Calculated properties

Formula & Space group & System & Functional & Remark & Result \\
\hline
magnesium fluorosulfate (MgS$_{2}$O$_{6}$F$_{2}$) & No. 147 & free holes & r²SCAN + SOC & The holes are so heavy that they may hop rather than move in bands, which the calculation assumes & highest power factor over relaxation time (300 K) 17 ×10¹⁰ W/(m K² s); highest power factor over relaxation time (600 K) 16 ×10¹⁰ W/(m K² s); highest power factor over relaxation time (900 K) 14 ×10¹⁰ W/(m K² s) \\
rubidium tin arsenide Rb$_{2}$SnAs$_{2}$ & No. 72 & electron transport & r²SCAN + SOC & - & highest power factor over relaxation time (300 K) 24 ×10¹⁰ W/(m K² s); highest power factor over relaxation time (600 K) 43 ×10¹⁰ W/(m K² s); highest power factor over relaxation time (900 K) 56 ×10¹⁰ W/(m K² s) \\
thallium dihydrogen phosphite (TlH$_{2}$PO$_{3}$) & No. 33 & free holes & HSE06 + SOC & - & highest power factor over relaxation time (300 K) 9.4 ×10¹⁰ W/(m K² s); highest power factor over relaxation time (600 K) 19 ×10¹⁰ W/(m K² s); highest power factor over relaxation time (900 K) 23 ×10¹⁰ W/(m K² s) \\
AgB$_{2}$CuF$_{8}$ & No. 164 & electron transport & r²SCAN + SOC & The undoped crystal's own electrons and holes change the coefficient by 10 μV/K or more up to 10¹⁸ per cm³ at 900 K, and the second set's often at heavier doping and lower temperature too. Those values hang on the gap, and on giving electrons and holes the same relaxation time. r2SCAN usually makes a gap too narrow. HSE06 gives these bands a gap of 3.28 eV & highest power factor over relaxation time (300 K) 3.4 ×10¹⁰ W/(m K² s); highest power factor over relaxation time (600 K) 9.5 ×10¹⁰ W/(m K² s); highest power factor over relaxation time (900 K) 17 ×10¹⁰ W/(m K² s) \\
Bi$_{2}$SSe$_{2}$ & No. 166 & electron transport & r²SCAN + SOC & The undoped crystal's own electrons and holes change the coefficient by 10 μV/K or more up to 10¹⁸ per cm³ at 300 K, up to 10¹⁹ at 600 K and up to 10¹⁹ at 900 K, and the second set's often at heavier doping and lower temperature too. Those values hang on the gap, and on giving electrons and holes the same relaxation time. r2SCAN usually makes a gap too narrow. HSE06 gives these bands a gap of 0.13 eV & highest power factor over relaxation time (300 K) 1.9 ×10¹⁰ W/(m K² s); highest power factor over relaxation time (600 K) 6.4 ×10¹⁰ W/(m K² s); highest power factor over relaxation time (900 K) 12 ×10¹⁰ W/(m K² s) \\
Bi$_{2}$OSe$_{2}$ & No. 36 & electron transport & r²SCAN + SOC & The undoped crystal's own electrons and holes change the coefficient by 10 μV/K or more up to 10¹⁸ per cm³ at 900 K, and the second set's often at heavier doping and lower temperature too. Those values hang on the gap, and on giving electrons and holes the same relaxation time. r2SCAN usually makes a gap too narrow. HSE06 gives these bands a gap of 0.79 eV & highest power factor over relaxation time (with a coefficient of at least 100 microvolt per K, 300 K) 1.9 ×10¹⁰ W/(m K² s); highest power factor over relaxation time (with a coefficient of at least 100 microvolt per K, 600 K) 5.5 ×10¹⁰ W/(m K² s) \\
zirconium monobromide (ZrBr) & No. 166 & electron transport & HSE06 + SOC & - & highest power factor over relaxation time (300 K) 33 ×10¹⁰ W/(m K² s); highest power factor over relaxation time (600 K) 57 ×10¹⁰ W/(m K² s); highest power factor over relaxation time (900 K) 59 ×10¹⁰ W/(m K² s) \\
tetragonal MoO$_{6}$Sr$_{2}$Zn & - & free holes & r²SCAN + SOC & - & highest power factor over relaxation time (300 K) 54 ×10¹⁰ W/(m K² s); highest power factor over relaxation time (600 K) 91 ×10¹⁰ W/(m K² s); highest power factor over relaxation time (900 K) 100 ×10¹⁰ W/(m K² s) \\
tantalum chromium boride Ta$_{2}$CrB$_{2}$ & No. 127 & electron transport & r²SCAN + SOC & The undoped crystal's own electrons and holes change the coefficient by 10 μV/K or more up to 10²¹ per cm³ at 300 K, up to 10²¹ at 600 K and up to 10²¹ at 900 K, and the second set's often at heavier doping and lower temperature too. Those values, of which some even have their sign reversed, hang on the overlap, and on giving electrons and holes the same relaxation time. r2SCAN can close a real gap & highest power factor over relaxation time (300 K) 0.54 ×10¹⁰ W/(m K² s); highest power factor over relaxation time (600 K) 1.7 ×10¹⁰ W/(m K² s); highest power factor over relaxation time (900 K) 2.8 ×10¹⁰ W/(m K² s) \\
lithium niobium oxide Li$_{2}$NbO$_{3}$ & No. 12 & electron transport & HSE06 + SOC & - & highest power factor over relaxation time (300 K) 11 ×10¹⁰ W/(m K² s); highest power factor over relaxation time (600 K) 22 ×10¹⁰ W/(m K² s); highest power factor over relaxation time (900 K) 28 ×10¹⁰ W/(m K² s) \\
PRhSe & No. 198 & free holes & HSE06 + SOC & - & highest power factor over relaxation time (300 K) 29 ×10¹⁰ W/(m K² s); highest power factor over relaxation time (600 K) 66 ×10¹⁰ W/(m K² s); highest power factor over relaxation time (900 K) 100 ×10¹⁰ W/(m K² s) \\
titanium iron nickel antimonide Ti$_{2}$FeNiSb$_{2}$ & No. 160 & electron transport & r²SCAN + SOC & The undoped crystal's own electrons and holes change the coefficient by 10 μV/K or more up to 10¹⁹ per cm³ at 900 K, and the second set's often at heavier doping and lower temperature too. Those values hang on the gap, and on giving electrons and holes the same relaxation time. HSE06 gives these bands a gap of 1.50 eV & highest power factor over relaxation time (300 K) 32 ×10¹⁰ W/(m K² s); highest power factor over relaxation time (600 K) 44 ×10¹⁰ W/(m K² s); highest power factor over relaxation time (900 K) 45 ×10¹⁰ W/(m K² s) \\